Task: estimate the DFT-HSE06 result for a complex of a N-site vacancy and Sc incorporated on the Al sublattice in AlN (charge 0, spin 1/2, about Cs symmetry, nucleus: Al with 4 N at 1.86 to 1.90 Å, 3.26 Å from the atom with the most spin, mean of 2 alike) (remark: the isotropic part lacks core polarization).
Answer: isotropic hyperfine parameter a for ²⁷Al 9.48 MHz and b(²⁷Al) = (A_∥ − A_iso)/2 0.79 MHz